| Compound | Symmetry | Case | Method | Remark | Result |
|---|---|---|---|---|---|
| (100)-oriented Mg2CdS3 surface | Cmc21 | - | r2SCAN+rVV10 | - | surface energy γ 0.66 J m-2 |
| (100)-oriented SnWO4 surface | Pnma | - | r2SCAN meta-GGA | perhaps lowered by a distortion | surface energy γ 0.19 J m-2 |
| K2Ra2BaO4 | R-3m | - | r2SCAN meta-GGA | - | average volume per atom 22.3 Å³/atom |
| alpha-ZrSi | - | elements: metals | DFT (PBEsol) | - | energy cost of the most favourable interchange of two atoms of different species 5.42 eV |
| SnTe2 | P-3m1 | - | r2SCAN meta-GGA | - | bulk modulus 20 GPa |
| ZnB2O4 | I-4 | - | HSE06 hybrid DFT | - | enthalpy of formation -2.24 eV per atom |
| WNi6Sb | P-3m1 | - | r2SCAN meta-GGA | - | volumetric mass density 11.29 g/cc; E_compound − E_competing phases 89 meV per atom; cohesive energy (E_coh) 4.82 eV per atom; DOS at E_F 0.90 per eV per atom |
| Sr2Th2FeIr5 | C2/m | - | r2SCAN meta-GGA | - | average volume per atom 21.9 Å³/atom |
| RbLa4InTe4 | C2/m | - | r2SCAN+rVV10 | - | average volume per atom 36.8 Å³/atom |
| (101)-oriented VO2F surface | P4/n | - | r2SCAN+rVV10 | - | surface energy γ 0.20 J m-2 |
| Hf6MnRu5 | Immm | - | r2SCAN meta-GGA | - | net magnetization 0.00 Bohr magnetons per atom |
| Ca6MnN5 | P63/mcm | - | HSE06 hybrid DFT | - | calculated smallest direct gap 2.36 eV |